Simulation summary

crystal; space group; system; method; average volume per atom [Å³ per atom]
tetragonal AsBBaIr2; I4mm; -; optB86b-vdW; 19.2
trigonal C3HfNbTa; P-3m1; -; DFT-HSE06; 11.5
Si3CSn2; Imm2; +0.75% biaxial strain in the (100) plane; DFT-PBEsol; 20.5
monoclinic Cd3Nb2O8; C2/m; -; BLYP; 15.4
orthorhombic Cu2NiSc3; Cmmm; under 4 GPa; CHGNet 0.3.0 (machine-learned potential); 16.0
TaCu2; Fmmm; -; DFT-HSE06; 14.0
Al4Te4BrClI2; P1; -; rVV10; 35.1
ZrTaSnSe6; P3m1; -; rVV10; 25.3